| Compound | Space group | Case | Theory | Remark | Result |
|---|---|---|---|---|---|
| tetragonal Au₃GeSr | P4/nmm, no. 129 | - | DFT (PBE) | - | enthalpy of formation -0.53 eV/atom |
| ThCr2Si2-type As₂BaCo₂ | I4/mmm, no. 139 | no spin | r2SCAN meta-GGA | - | volume 19.3 Å³/atom |
| SrGaO(BO3) | Pccn | - | HSE06 hybrid DFT | - | calculated Eg 5.74 eV |
| tetragonal B₄Ir₄Lu | P4₂/n, no. 86 | - | r2SCAN meta-GGA | - | ρ 15.45 g/cc; formation energy with respect to competing phases 40 meV/atom; atomization energy per atom 6.94 eV/atom; DOS(EF) 0.30 per eV per atom |
| trigonal Hg₃Te₂(112̄2) surface | P3̄m1, no. 164 | - | r2SCAN meta-GGA | - | surface energy σ 0.01 J/m^2 |
| NaBiCl6 | R-3 | (0001) surface | vdW-DF3-opt2 | - | E_vac − E_VBM 8.02 eV |
| Si: silicon with 2 B and 1 N added, and 2 Si removed, in charge state −1, structure 167e0f | - | - | r2SCAN meta-GGA | - | E − E_initial -2.51 eV |
| trigonal Br₆Na₃Sc | P3̄1c, no. 163 | - | r2SCAN+rVV10 | - | ρ 3.40 g/cc; formation energy with respect to competing phases 13 meV/atom; atomization energy per atom 3.50 eV/atom |
| hexagonal Ir₂RhSn₃Zr₃ | P6̄, no. 174 | - | r2SCAN meta-GGA | - | enthalpy of formation -0.81 eV/atom |
| SnS, doped with 10^18.5 cm⁻³ Li, grown at 300 °C with anion share 1 and 10^−2 bar of hydrogen, annealed at 250 °C | - | - | r2SCAN | hydrogen from H2 or its compound with the anion, whichever gives it the lower chemical potential; an upper limit | log10 of the compensating charge density in cm⁻³ 12 |
| hexagonal AlBa₃F₅Sn | P6₃mc, no. 186 | - | r2SCAN meta-GGA | - | ρ 4.80 g/cc; formation energy with respect to competing phases 55 meV/atom; atomization energy per atom 4.92 eV/atom |
| BAs:Be (N_Be = 10^19.43 cm⁻³, T_growth = 900 °C, anion share = 0.25) | - | - | r2SCAN | - | log10 of the free hole concentration p in cm⁻³ 19.43; acceptor binding energy 0.0464 eV; solute supersaturation Δμ -0.0452 eV |